At the HSE06 level, a Zn vacancy in MgZn3O4 (Pmn2_1) (on the 2a site, fractional coordinates 0, 0.83, 0.5) shows a (+2/−1) level relative to the valence band maximum of 0.76 eV, a (+2/−1) level's depth below the conduction band minimum of 2.44 eV, a (−1/−2) level relative to the valence band maximum of 1.48 eV and a (−1/−2) level's depth below the conduction band minimum of 1.72 eV.